Within LDA, trigonal HfPI (P3m1, trigonal) is found to have an enthalpy of formation of -0.96 eV/atom.

tetragonal SrPbZrSnO6 (I-4, tetragonal) was studied in MACE-MPA-0 (machine-learned potential), where its enthalpy of formation equals -2.49 eV/atom.